DFT results

La2InN (space group P63/mmc) | GGA-PBEsol | elastic constant C33: 108.7 GPa | elastic constant C44: 14.92 GPa | Poisson's ratio (Hill average): 0.369 | longitudinal speed of sound in a polycrystal: 3.470 km/s | transverse speed of sound in a polycrystal: 1.581 km/s | elastic Debye temperature: 182.6 K
Mo3Ni (space group Pm-3n) | OFR2 | calculated band gap: 0.00 eV
trigonal Al3PSb2 (space group P3m1), at a pressure of 3 GPa | HSE06 hybrid DFT | calculated smallest direct gap: 1.108 eV
NaLuTe2 (space group R-3m) | PET-OMat-S (machine-learned potential) | shear modulus (Hill average): 17.77 GPa | Young's modulus (Hill average): 44.56 GPa | elastic constant C11: 64.34 GPa | elastic constant C12: 18.16 GPa | elastic constant C13: 17.62 GPa | elastic constant C33: 41.87 GPa
rhombohedral BeZnSe2 (space group R3m), [0001] axis strained uniaxially by +2% | r2SCAN meta-GGA | energy relative to the unstrained cell: 3.142 meV/atom | uniaxial stress, positive in tension: 2.604 GPa
SrCuSn (space group P63/mmc) | M06-SX | calculated band gap: 0.00 eV
rhombohedral Al5N2P2Sb (space group R3m) | PET-OMat-S (machine-learned potential) | shear modulus (Hill average): 34.59 GPa | Young's modulus (Hill average): 91.16 GPa | elastic constant C11: 119.1 GPa | elastic constant C12: 39.63 GPa | elastic constant C13: 74.82 GPa | elastic constant C33: 170.5 GPa
In3GaTe2SeS (space group Cm), +2.25% shear strain between [001] and [010] | DD-RSH-CAM | calculated band gap: 1.49 eV
orthorhombic YZn3Ru2 (space group Cmmm) | HSE06 hybrid DFT | formation energy: -0.24 eV/atom
monoclinic Ga3SeS (space group P2/m) | GGA-PBEsol | density of states within about 0.2 eV of the Fermi level: 0.272 states/eV per atom | shear modulus (Hill average): 33.81 GPa | Young's modulus (Hill average): 82.38 GPa | Poisson's ratio (Hill average): 0.218 | longitudinal speed of sound in a polycrystal: 4.147 km/s | transverse speed of sound in a polycrystal: 2.490 km/s
tetragonal Na2GeMoN4 (space group I-4), ε = +1.6% along [001], all other strain components zero | r2SCAN meta-GGA | mean distance to the nearest neighbour: 2.007 Å | shortest distance from Ge to its first shell of neighbours: 1.847 Å | longest distance from Ge to its first shell of neighbours: 1.847 Å
monoclinic Sc3HfZr2Ni6 (space group C2/m) | GGA-PBEsol | density of states within about 0.4 eV of the Fermi level: 0.886 states/eV per atom